DFT results

sodium niobate (NaNbO3) (Pc) was studied in GGA-PBEsol, where its modulus of rigidity equals 51 GPa and its E-modulus equals 131 GPa. Within r²SCAN, MgHf2N3 (Cmmm) is found to have a modulus of rigidity of 186 GPa and an E-modulus of 446 GPa. AlAg11Ca (C2/m) was studied in r²SCAN, where its modulus of rigidity equals 25 GPa and its E-modulus equals 70 GPa. zinc tin antimonide (ZnSnSb2) (R32) was studied in r²SCAN, where its modulus of rigidity equals 14 GPa and its E-modulus equals 38 GPa.